compound & space group & theory & remark & formation energy [eV per atom] \\
\hline
hexagonal MgPbSSe & P6̄m2 & DFT-LDA & doubtful: it includes the strain energy of another functional's geometry & -0.98 \\